Calculated properties

bare Ru(0001), reaction Ru(EtCp)2 → C14H17Ru* + H* (by C-H scission; Ru(EtCp)2 = bis(ethylcyclopentadienyl)ruthenium) at a full inhibitor layer of (dimethylamino)dimethyl(octyl)silane (bound by SiMe2(nOct)(NMe2) → SiC12H28N* + ½ H2; 1.9 per nm²), 1.57 nm² cell
functional: r2SCAN+rVV10
remark: not checked against measurements
transition-state energy (relative to the separated reactants): 0.17 eV
activation barrier (from the adsorbed state): 1.11 eV
shift of the transition-state energy by the inhibitor (inhibited less uninhibited surface, each at its best site): 2.46 eV
reaction energy (from the separated reactants to the adsorbed products): -0.59 eV

a-HfO2 (6.7 OH/nm²), reaction [C4H9S]* + LaCp3 → C5H5* + [C4H9S]La(C5H5)2* (LaCp3 = tris(cyclopentadienyl)lanthanum) at a full inhibitor layer of butanethiol (bound by BuSH + OH* → C4H9S* + H2O; 3.3 per nm²), slab cell with a surface area of 1.19 nm²
functional: rev-vdW-DF2//r2SCAN+rVV10
remark: not checked against measurements; an unconfirmed saddle; one patch of a glass that a learned potential made
transition-state energy (relative to the separated reactants): 0.20 eV
activation barrier (from the adsorbed state): 1.15 eV

bare TiN(100) surface, reaction MoO2(acac)2 → C10H13MoO6* + H* (by C-H scission, with the H going to the surface's N; MoO2(acac)2 = bis(acetylacetonato)dioxomolybdenum), slab cell with a surface area of 1.78 nm²
functional: RPBE//r2SCAN+rVV10
remark: r2SCAN+rVV10 missed its lab check on barriers; crowded by its periodic images
transition-state energy (relative to the separated reactants): -0.44 eV

a-SiO2 (4.1 OH/nm²), reaction O-H* + Ru(EtCp)2 → O-Ru(EtCp)* + EtCpH (Ru(EtCp)2 = bis(ethylcyclopentadienyl)ruthenium) at a full inhibitor layer of (dimethylamino)dimethyl(3,3,3-trifluoropropyl)silane (bound by SiMe2(C2H4CF3)(NMe2) + H* → SiC5H10F3* + C2H7N; 2.1 per nm²), less one molecule per cell,, slab cell with a surface area of 1.45 nm²
functional: rev-vdW-DF2//r2SCAN+rVV10
remark: not checked against measurements; from a constrained structure, not a true saddle; one patch of a glass that a learned potential made; the slab has a lower form
transition-state energy (relative to the separated reactants): 1.49 eV
activation barrier (from the adsorbed state): 2.53 eV

clean (110) surface of tungsten, reaction [C4H10O3Si]H* + Hf(NMe2)4 → [C4H10O3Si]Hf(NMe2)3* + HNMe2 (Hf(NMe2)4 = tetrakis(dimethylamido)hafnium) at a full inhibitor layer of butyltrihydroxysilane (bound by Si(nBu)(OH)3 → SiC4H11O3* + ½ H2; 5.4 per nm²), less one molecule per cell,, slab cell with a surface area of 1.48 nm²
functional: optB88-vdW//r2SCAN+rVV10
remark: not checked against measurements; the reference layer relaxed to a lower form
transition-state energy (relative to the separated reactants): 0.53 eV
activation barrier (from the adsorbed state): 1.35 eV
reaction energy (from the separated reactants to the adsorbed products): 0.12 eV
reaction energy (from the separated reactants to the separated products): 0.09 eV

clean (111) surface of copper, reaction SiH3(NSi2H6) → SiH2(NSi2H6)* + H* at a full inhibitor layer of butanethiol (bound by BuSH → C4H9S* + ½ H2; 6.1 per nm²), less one molecule per cell,, slab cell with a surface area of 1.48 nm²
functional: rev-vdW-DF2//r2SCAN+rVV10
remark: not checked against measurements; from a constrained structure, not a true saddle; the top may be a constrained point on the way into the layer
transition-state energy (relative to the separated reactants): 0.44 eV
activation barrier (from the adsorbed state): 0.85 eV
shift of the transition-state energy by the inhibitor (inhibited less uninhibited surface, each at its best site): 0.97 eV